DFT results

[vdW-DF-C09] ordered SrAuP0.5As0.5 (P-6m2): lowest optical phonon at the zone centre (negative if imaginary) = 48.47 cm⁻¹
[PET-OMAD-S (machine-learned potential)] Ge3C (P-4m2): lowest optical phonon at the zone centre (negative if imaginary) = 118.4 cm⁻¹
[N12] ScInS2 (P63/mmc): lowest optical phonon at the zone centre (negative if imaginary) = 32.23 cm⁻¹, mean electronic relative permittivity = 11.03, long-wavelength refractive index (mean over directions) = 3.322
[MACE-MPA-0 (machine-learned potential)] Na3Hg2In3Te8 (P-4): lowest optical phonon at the zone centre (negative if imaginary) = 20.19 cm⁻¹
[HSE] MgZrRu4 (F-43m), on the lattice of MgZrCo4: lowest optical phonon at the zone centre (negative if imaginary) = 104.6 cm⁻¹
[GGA-PBEsol] NaGeSb (R3m): lowest optical phonon at the zone centre (negative if imaginary) = 93.73 cm⁻¹
[r²SCAN] CaAgZnSi2 (I-4m2), -1.5% biaxial strain in the (001) plane: lowest optical phonon at the zone centre (negative if imaginary) = 97.77 cm⁻¹
[PET-OMAD-S (machine-learned potential)] LaW2Si2C (P4/mmm): lowest optical phonon at the zone centre (negative if imaginary) = 97.16 cm⁻¹